According to r²SCAN+U+rVV10, monoclinic Bi2F8Fe in C2/m has an electron DOS effective mass of 0.83 m0, a conduction band effective density of states Nc at 300 K of 1.9e+19 cm⁻³, a gap to the next-higher conduction band in the same spin channel of 0.48 eV, a hole effective mass of 30 m0, a hole density-of-states effective mass of 18 m0 and an effective density of states for holes at T = 300 K of 1.9e+21 cm⁻³.
At the r2SCAN level, monoclinic CaF5Pd in C2/c shows an electron DOS effective mass of 3.5 m0, a conduction band effective density of states Nc at 300 K of 1.7e+20 cm⁻³, a gap to the next-higher conduction band in the same spin channel of 0.25 eV, a hole effective mass of 1.4 m0, a hole density-of-states effective mass of 5.1 m0 and an effective density of states for holes at T = 300 K of 2.8e+20 cm⁻³.